With LDA, we obtain for Be2SiS4 (space group I-42m) (compare: mixture) a theoretical LDA band gap of 2.48 eV.